IrMoRu5W [Amm2, #38] by HISS -> computed band gap E_g 0.00 eV
Mo2TaTi [P4/mmm, #123], vanadium incorporated on the Ta sublattice, site fraction 1/8 by MS-PBEl -> density of states within about 0.4 eV of the Fermi energy 1.185 states/eV per atom